Calculated properties

Within r2SCAN, Ag substituting for Ir at the Σ3 (111)[1-10] symmetric tilt grain boundary in CsCl-type IrAl (one solute atom per 0.62 nm²) (remark: not checked against measurements) is found to have a minimum segregation energy over all sites, relative to a substitutional site in bulk IrAl (negative if bound) of -0.94 eV.

the gas-phase ligand exchange WH2Cl4 + AlH3 → WH3Cl3 + AlH2Cl was studied in CCSD(T)//ωB97X-D3(BJ) (remark: not checked against measurements), where its ΔH_rxn at 298 K equals -124.6 kJ mol⁻¹.

Within ωB97M-V/SMD//B3LYP-D4, aqueous-phase Si–N bond breaking by HF in silicon nitride modeled by the SiF₃-NHSi(NH₂)₃ cluster (3 added explicit waters, c(etchant) = 1 mol/L, along the associative path) (remark: this method missed its lab check) is found to have a ΔG of the reactant complex vs. separated reactants (25 °C) of 5.7 kJ mol⁻¹, a G(TS1) − G(separated reactants) for Si–F formation at 25 °C of 12.0 kJ mol⁻¹, a Gibbs free energy of the first intermediate (adduct) relative to the separated reactants at 25 °C of -51.9 kJ mol⁻¹, a G_rel(TS2) at 25 °C (Si–O bond making, isolated reactants = 0) of -23.1 kJ mol⁻¹, a Gibbs energy ΔG of the 2nd intermediate (addition complex) relative to the infinitely separated reactants at 25 °C of -30.1 kJ mol⁻¹ and a G(TS3, 2 H transfers) − ΣG(isolated reactants) at 25 °C of -2.4 kJ mol⁻¹.

Within r2SCAN+rVV10, the reaction Si-N + HBr → Si-Br + H-N of one molecule with one Si-N bond in amorphous Si4O5N2 (at one 1.75 Å bond picked for a low transition state, with the attacked Si bonded to 2 O and 2 N, and the leaving N to 3 Si at angles of 115° and 129° to the bond) (remark: this method missed its lab check on reaction energies; a learned potential made the glass; the attacked bond doesn't fully break) is found to have a Gibbs energy of reaction ΔrG (25 °C, all partial pressures 1 bar) of 0.38 eV, a Gibbs energy of reaction ΔrG (400 °C, all partial pressures 1 bar) of 0.97 eV and a Gibbs energy of reaction ΔrG (900 °C, all partial pressures 1 bar) of 1.74 eV.

Cd-doped InSb (F-43m, 9.0×10²⁰ cm⁻³, 6.25% of In sites substituted) (periodically repeated neutral impurity, at the pure host's r2SCAN+rVV10 lattice constants, SOC not included) was studied in HSE06 on r2SCAN geometries (remark: not checked against measurements), where its Fermi velocity relative to that of the undoped band, corrected for supercell zone folding equals 1, its Bloch spectral weight of the unfolded band at the Fermi level EF equals 91 %, its Cd band character at EF equals 2.6 % and its projected weight of the undoped band on the atom to be replaced, at the Fermi surface equals 1.3 %.

Within ωB97M-V//ωB97X-D3(BJ), gaseous Co(Me-amd)(NH2NH) (Me-amd: N,N'-dimethylacetamidinate) (remark: a ground state's spin is unsure) is found to have a GS spin multiplicity of 4.

The reaction Al-N-H* + SiH2I2 → Al-N-SiH2I* + HI (next cycle's ligand exchange; following N-H* + AlMe3 → N-AlMe2* + CH4 and then N-AlMe2* + NH3 → N-AlMe(NH2)* + CH4 and then N-AlMe(NH2)* + NH3 → N-Al(NH2)2* + CH4; the grafted Al is bonded to one N and two NH2 of the surface) on β-Si3N4(0001) with 6.0 NH2 and 6.0 NH per nm² (1.50 nm² cell) was studied in rev-vdW-DF2//r2SCAN+rVV10 (remark: r2SCAN+rVV10 missed its lab check on barriers; a barrierless path may exist; a higher saddle may lie on the way; the saddle covers only a later part of the step; the saddle covers only part of the step), where its reverse barrier height measured from the adsorbed product state equals 0.49 eV.

an added nitrogen atom in amorphous Ta₄N (in a single cell, at the most stable site, nearest Ta atoms at 2.08, 2.10, 2.22, 2.31, 2.39, 2.39 Å, bare DFT energy without ZPE) was studied in PBEsol on rescaled r2SCAN geometries (remark: not checked against measurements; a learned potential made the glass), where its solution energy per atom at the most stable site relative to N₂ gas equals -2.89 eV.

Within r2SCAN, Mg migration along the Σ9 (221)[11̄0] symmetrical tilt grain boundary in fcc Rh (remark: this method missed its lab check) is found to have a [11̄0] diffusion activation energy, migration plus any defect formation of 2.05 eV, a [114̄] diffusion activation energy, migration plus any defect formation of 2.58 eV, a change in diffusion activation energy from bulk to boundary (direction of lowest activation energy) of -1.55 eV and a segregation-corrected activation energy difference, Qgb + E_seg − Q_bulk (easiest direction) of -1.72 eV.

Cu_In at the In core of the 30° Shockley partial dislocation in InP (indium(III) phosphide) in F4̄3m, #216 (Burgers vector 1/6⟨112⟩, line along ⟨110⟩, glide plane (111), core structure: glide set, with its core atoms paired along the line, one defect per 16.7 Å of line) was studied in r2SCAN (remark: not checked against measurements), where its charge transition level ε(0/-1) in the bulk, relative to the VBM equals 0.20 eV and its charge transition level ε(-1/-2) in the bulk, relative to the VBM equals 0.51 eV.

Within r2SCAN, He bound to the Ni vacancy in Ni₂Al₃ in P3̄m1, #164 (He coordination: 8 Al + 5 Ni) (remark: not checked against measurements; a site further from the vacancy may bind it more) is found to have a ZPE-uncorrected E_bind(He_i–vacancy) with attraction taken as positive of 0.01 eV and an E_bind(He_i–vacancy) incl. ZPE (attraction positive) of 0.01 eV.

the first intermediate in the aqueous cleavage of the Ge-Ge bond of Ge(GeH3)(OH)F-GeH3 (a cluster model of germanium) by HF2⁻ (3 further explicit waters, etchant at 1 mol/L, associative path; at this point: adduct) was studied in B3LYP-D4/C-PCM, where its internuclear distance of the scissile Ge–Ge bond to the leaving group equals 2.440 Å.

An In atom (in C2H6In; bonded to 2 C, and to 2 S of the surface) of the adsorbed product of the step S-H* + InMe3 → S-InMe2* + CH4 on (SH + H)/Ge(100)-(2×1) (one pair per dimer, all SH on one side of the row) (surface coverage 0.78 nm⁻²) was studied in r2SCAN ΔSCF on r2SCAN+rVV10 geometries (remark: its lab check passed, but had no case like this; its calibration, in a metal, may not carry over; the product may have lower forms), where its In 3d5/2 BE (vs. E_vac of the adsorbate-free surface, one-point calibration to experiment) equals 449.32 eV.

ZnSe (F-43m) with In on 1.56% of the Zn sites (3.4×10²⁰ cm⁻³) (periodic array of neutral dopants, at the undoped r2SCAN lattice) was studied in r2SCAN (remark: not checked against measurements), where its mean Δa/a0 (free cell) equals 0.261 %, its (Δa/a)/N_dopant equals 7.60 Å³ and its calculated Eg(strained) − Eg(unstrained) for the dopant-induced lattice strain alone equals -0.034 eV.

Within r2SCAN+rVV10//rev-vdW-DF2, the reaction Mo(N(CH3)2)4* + H* → Mo(N(CH3)2)3* + HN(CH3)2* on Mo(321) (remark: the same calculation in rev-vdW-DF2 missed its lab check; the barrier may be far too high, as the path may not begin at the reactant's lowest pose; only an estimate, as no saddle converged) is found to have an Ea relative to separately adsorbed reactants of 1.05 eV.

Within LAK on r2SCAN geometries, a Ga atom (bonded to 4 O; 2.74 Å from the defect) at an O vacancy holding one H (charge +1; as H on metal; the missing O was bonded to 2 In and 1 Ga; nearest metals In at 1.9 Å, In at 2.1 Å, Ga at 2.7 Å, Ga at 3.1 Å and Ga at 3.4 Å) in amorphous In-Ga-Zn-O (In:Ga:Zn = 3:2:1) (remark: such values missed their lab check; a learned potential made the glass) is found to have a ⁷¹Ga QCC (C_Q) of 23.6 MHz.

Within DD-PBE0 on HSE06 geometries, C_{O}–Y_{Zr} in baddeleyite (zirconium oxide) (charge 0, spin 1/2, on the O site with 3 Zr at a mean 2.09 Å, about C1 symmetry, nucleus: Zr with 7 O at 2.04 to 2.28 Å, 3.17 Å from the atom with the most spin) (remark: the isotropic part is numerically unsure by about 3 MHz; the isotropic part lacks core polarization) is found to have an a_iso(⁹¹Zr) of -16.5 MHz.

Within HSE06, an O vacancy near the interface of m-ZrO₂(001) on a-SiO₂ (at a depth of 1.9 Å in amorphous SiO₂ from interface 2, 2-fold coordinated by Si) (remark: one site in one model; not converged with the cell's size; this method missed its lab check) is found to have a CTL (+2/0) relative to the m-ZrO₂ VBM of 2.78 eV, an E_CBM(monoclinic ZrO₂) − ε(+2/0) of 2.43 eV, an Et − Ev (+2/0), a-SiO₂ of 3.40 eV and a separation between the amorphous SiO₂ conduction-band edge and the +2/0 trap level, EC − Et of 4.08 eV.

Within PBE0-D3(BJ)/SMD//B3LYP-D4, the cleavage of the Si–Si bond in the Si cluster model SiH₂(SiH₃)-SiH₃ by HF in water (4 additional explicit water molecules, 1 M etchant, direct pathway without adduct formation) (remark: this method missed its lab check) is found to have a Gibbs free energy barrier at 25 °C (largest rise from the reactants or any preceding minimum) of 112.5 kJ mol⁻¹ and a common logarithm of the transition-state theory (TST) rate per bond per second in 1 molar etchant at 25 °C of -6.9.

Within PBEsol ΔSCF on r2SCAN+rVV10 geometries, a surface O atom (bonded to H and Si, and to Hf of the adsorbate; donating an H bond to O; level with the adsorbate-free surface's top heavy atom) beside intact adsorbed HfCl4 on α-quartz SiO₂(101̄0) with 7.6 vicinal silanols per nm² (surface coverage 0.76 nm⁻²) (remark: its lab check passed, but had no case like this) is found to have an O 1s BE (vs. E_vac of the adsorbate-free surface, one-point calibration to experiment) of 538.70 eV and an O 1s relative binding energy (substrate line set to zero) of 0.62 eV.

In_{Ga}–V_{N} in GaN (gallium(III) nitride) (charge +2, spin 1/2, about Cs symmetry, nucleus: In with 3 N at 2.10 to 2.11 Å, part of the defect and with the most spin) was studied in HSE06 (remark: the isotropic part lacks core polarization), where its ¹¹⁵In isotropic hyperfine constant equals 712 MHz and its axial hyperfine parameter b for indium-115 (with A∥ = a + 2b) equals 95.4 MHz.

Zr on Si's site in HfSiO4 in I41/amd was studied in DD-RSH-CAM (remark: less sure for a partly filled d or f shell; the carriers may be the host's own; a charge may not be stable), where its trap level Et − Ev (+3/+4) equals 1.75 eV, its trap depth Ec − Et (+3/+4) equals 7.15 eV, its trap level Et − Ev (-4/-2) equals 8.09 eV and its trap depth Ec − Et (-4/-2) equals 0.81 eV.

Within optB88-vdW//rev-vdW-DF2, the bond-breaking step Ti(CH₃)₂* → Ti(CH₃)* + CH₃* on C54-TiSi₂(131) (a < b < c) terminated in Si/Ti (remark: this method puts whole depositions too far uphill) is found to have a reaction energy with each species adsorbed separately of 0.90 eV.

An ordered monolayer of the carboxylic acid C13H10O2 (R-COOH → RCOO* + ½ H2, R = biphenyl-4-yl) on bare (111)-oriented silver surface (surface density 3.47 molecules per nm², 1 in each cell) was studied in rev-vdW-DF2 (remark: this kind of calculation missed its lab check; such changes were mostly too negative), where its work function change upon coating equals -0.36 eV.

aqueous-phase silicon–oxygen bond scission by H₂PO₄⁻ in silicon oxynitride modeled as the Si(NH₂)₂(OH)-OSiH₃ cluster (3 added explicit waters, c(etchant) = 1 mol/L, along the associative path) was studied in ωB97M-V/SMD//B3LYP-D4 (remark: this method missed its lab check; the change with temperature is unreliable; probably overstates the barrier, as another protonated group would leave first), where its activation free energy at 80 °C (largest rise from the reactants or any earlier minimum, on or off the pathway) equals 60.1 kJ mol⁻¹, its common logarithm of the transition-state theory (TST) rate per bond per second in 1 molar etchant at 80 °C equals 4.0, its activation free energy at 160 °C (largest rise from the reactants or any earlier minimum, on or off the pathway) equals 64.5 kJ mol⁻¹ and its common logarithm of the transition-state theory (TST) rate per bond per second in 1 molar etchant at 160 °C equals 5.2.

Within r2SCAN with semicore states, a Zn atom (bonded to 4 O at 1.91 to 2.02 Å) in amorphous In-Ga-Zn oxide (In:Ga:Zn = 1:1:4) (defect-free, quenched sample 6) (remark: such values missed their lab check; a learned potential made the glass; the sign means little, as η is near 1) is found to have a ⁶⁷Zn quadrupole coupling constant (C_Q) of -20.1 MHz.

Within B2GP-PLYP-D3(BJ)//ωB97X-D3(BJ), SnH₃(N(SiMe3)2) + e⁻ → SnH₃ + [N(SiMe3)2]⁺ (rearranged) + 2 e⁻, gas phase (hmds: bis(trimethylsilyl)amido) (remark: not checked against measurements) is found to have a thermodynamic threshold energy at 0 K of 9.11 eV.

Within harmonic transition-state theory on optB88-vdW//rev-vdW-DF2, NH₂* → NH* + H* on Si-terminated tetragonal MoSi₂(112) with 16.9 preadsorbed Si atoms/nm² (1.24 nm² surface supercell) (remark: the same calculation in rev-vdW-DF2 missed its lab check on clean surfaces' barriers; the surface itself rearranges; the layer rearranges into a lower form than its reference; the layer has a lower arrangement that the search missed; counts from the reactant's rearranged layer) is found to have a log10(kf/s⁻¹) at 200 °C of 1.2, a log10(kf/s⁻¹) at 300 °C of 3.3 and a log10(kf/s⁻¹) at 400 °C of 4.7.

Within r2SCAN-D4//ωB97X-D3(BJ), the gas-phase proton-transfer reaction Ta(CH₃O)I₄ + CH₃OH → Ta(CH₃O)₂I₃ + HI (remark: the same calculation in ωB97M-V missed its lab check on transition metals' reaction enthalpies) is found to have a ΔH_rxn at 298 K of -56.3 kJ mol⁻¹.

polar orthorhombic (Pca21) Hf0.75Zr0.25O2 with Y on 12.5% of the cation sites and compensating vacancies on 3.12% of the O sites (stress-free, one quasi-random Hf21Zr7Y4O62 cell, uniform polarization reversal with the polar and spacer layers swapping roles) was studied in r2SCAN (remark: not checked against measurements), where its energy barrier to polarisation reversal, ΔEb equals 45.5 meV per formula unit, its reaction energy of polarization switching, E_final − E_initial, without dopant rearrangement equals 41.0 meV per formula unit and its spontaneous polarisation along c, taken as half the switched charge equals 40.2 μC cm⁻².

Within binary-encounter-Bethe (BEB) theory on G0W0 levels//ωB97X-D3(BJ), gaseous NC4H8 (name: the neutral radical of the pyrrolidino ligand) (remark: not checked against measurements) is found to have a total electron-impact ionization cross section at 10 eV of 0.0490 Å², a total electron-impact ionization cross section at 12 eV of 0.359 Å², a total electron-impact ionization cross section at 15 eV of 1.57 Å², a total electron-impact ionization cross section at 20 eV of 4.34 Å², a total electron-impact ionization cross section at 30 eV of 8.62 Å² and a total electron-impact ionization cross section at 50 eV of 12.2 Å².

Te_{Si}–Fᵢ in Si (elemental silicon) (charge 0, spin 1/2, about C3v symmetry, nucleus: Si with 1 F at 1.72 Å, 3 Si at 2.36 Å and 1 Te at 2.90 Å, 4.5 Å from the atom with the most spin) was studied in r2SCAN on HSE06 geometries (remark: the cell is far too small for this state; sensitive to the k-mesh; rough, as it's sensitive to the k-mesh; the isotropic part lacks core polarization), where its ²⁹Si isotropic hyperfine coupling constant equals -32.2 MHz and its axial component b of the ²⁹Si hyperfine tensor (A∥ = a + 2b) equals 0.11 MHz.